DFT results

Task: estimate the SCAN result for ScIn2Al in P4/mmm, #123 (lattice fixed to that of YIn2Al) (remark: doubtful).
Answer: average band velocity magnitude at EF 6.061 10⁵ m/s

Task: estimate the r²SCAN result for Nb2MoZn in P4/mmm (-1.5% uniaxial strain along [110]) (remark: doubtful).
Answer: average band velocity magnitude at EF 4.239 10⁵ m/s

Q: What does HSE give for HfGe in Cmcm, #63 (remark: doubtful)?
A: The average band velocity magnitude at EF is 4.894 10⁵ m/s.

Task: estimate the GGA-PBEsol result for Y2TeSe in R3m (+0.75% uniaxial strain along [11-20]) (remark: doubtful).
Answer: average band velocity magnitude at EF 2.962 10⁵ m/s

Task: estimate the r²SCAN result for Au3Cu in P4/mmm (remark: doubtful).
Answer: average band velocity magnitude at EF 10.52 10⁵ m/s

Q: What does BEEF-vdW give for ScNb2Zn in P4/mmm (remark: doubtful)?
A: The average band velocity magnitude at EF is 2.487 10⁵ m/s.

Q: What does r2SCAN+SOC give for Zr2C in P-3m1, #164 (remark: doubtful)?
A: The average band velocity magnitude at EF is 3.264 10⁵ m/s.

Task: estimate the r²SCAN result for AuInSb2 in P4mm, #99 (remark: doubtful).
Answer: average band velocity magnitude at EF 9.186 10⁵ m/s

Q: What does GGA-PBEsol give for BaNi in P6_3/mmc, #194 (remark: doubtful)?
A: The average band velocity magnitude at EF is 2.334 10⁵ m/s.

Q: What does LDA give for TaCu2Al in Fm-3m, #225?
A: The average band velocity magnitude at EF is 3.640 10⁵ m/s.

Task: estimate the GGA-PBEsol result for TiPtNiZn in I-4m2, #119 (-0.75% [100] uniaxial strain).
Answer: average band velocity magnitude at EF 1.547 10⁵ m/s, energy difference ΔE with respect to the unstrained lattice 0.151 meV per atom and uniaxial stress σ (positive in tension) -0.517 GPa

Task: estimate the HSEsol result for Ca2AgIn in P4/mmm, #123 (remark: doubtful).
Answer: average band velocity magnitude at EF 6.408 10⁵ m/s

Q: What does r2SCAN+SOC give for La2GaSe in R-3m, #166 (remark: doubtful)?
A: The average band velocity magnitude at EF is 4.333 10⁵ m/s.

Q: What does r²SCAN give for BaRhZn2 in R-3m, #166 (remark: doubtful)?
A: The average band velocity magnitude at EF is 4.082 10⁵ m/s.

Q: What does HSE12 give for W2CuAl in Pmmm, #47 (remark: doubtful)?
A: The average band velocity magnitude at EF is 5.937 10⁵ m/s.

Task: estimate the rSCAN result for ZrTiLiIn in P4mm, #99 (remark: doubtful).
Answer: average band velocity magnitude at EF 2.540 10⁵ m/s

Q: What does LDA give for AuLi3 in Pm-3m, #221 (remark: doubtful)?
A: The average band velocity magnitude at EF is 6.963 10⁵ m/s.

Q: What does HSE12 give for Y2CuNi in P4/mmm, #123 (remark: doubtful)?
A: The average band velocity magnitude at EF is 6.481 10⁵ m/s.

Q: What does mBEEF give for AgAuIn2 in Amm2, #38 (remark: doubtful)?
A: The average band velocity magnitude at EF is 11.63 10⁵ m/s.

Task: estimate the LDA result for CaCu2Sn in R-3m, #166 (lattice fixed to that of CaPd2Sn) (remark: doubtful).
Answer: average band velocity magnitude at EF 7.781 10⁵ m/s

Q: What does PBEsol+SOC give for Pd3Zn in Pm-3m, #221?
A: The average band velocity magnitude at EF is 3.394 10⁵ m/s.

Q: What does HSE give for CaCu in R-3m, #166 (remark: doubtful)?
A: The average band velocity magnitude at EF is 6.568 10⁵ m/s.

Q: What does r²SCAN give for Sr2CaAg in P4mm, #99 (remark: doubtful)?
A: The average band velocity magnitude at EF is 3.390 10⁵ m/s.

Q: What does r²SCAN give for AuPdIn2 in Pm, #6 (remark: doubtful)?
A: The average band velocity magnitude at EF is 8.104 10⁵ m/s.

Task: estimate the optB86b-vdW result for CaSrGaSi in Amm2 (remark: doubtful).
Answer: average band velocity magnitude at EF 3.645 10⁵ m/s

Task: estimate the HSE result for Mn3Ru in Pm-3m, #221 (remark: doubtful).
Answer: average band velocity magnitude at EF 5.474 10⁵ m/s

Q: What does vdW-DF-cx give for PtCoO2 in R-3m (+1.2% biaxial strain in the (0001) plane)?
A: The average band velocity magnitude at EF is 5.847 10⁵ m/s, the energy difference ΔE with respect to the unstrained lattice is 3.750 meV per atom and the avg. in-plane stress (+ = tension) is 5.182 GPa.

Task: estimate the LDA+SOC result for Pd3In in Pm-3m (remark: doubtful).
Answer: average band velocity magnitude at EF 3.399 10⁵ m/s

Q: What does HSE03 give for PdNiAuIn in Pmmm (-3% biaxial strain in the (001) plane, other dimensions held) (remark: doubtful)?
A: The average band velocity magnitude at EF is 6.653 10⁵ m/s.

Q: What does LDA give for NbGa in Cmcm, #63 (-1.5% biaxial (010) strain at constant perpendicular cell length)?
A: The average band velocity magnitude at EF is 4.731 10⁵ m/s, the energy difference ΔE with respect to the unstrained lattice is 10.89 meV per atom and the avg. in-plane stress (+ = tension) is -6.999 GPa.

Q: What does OFR2 give for RuCuAl2 in R3m, #160 (remark: doubtful)?
A: The average band velocity magnitude at EF is 4.715 10⁵ m/s.

Q: What does r²SCAN give for SrZrPd2 in P4/mmm, #123 (-1.5% biaxial (001) strain at constant perpendicular cell length) (remark: doubtful)?
A: The average band velocity magnitude at EF is 4.332 10⁵ m/s.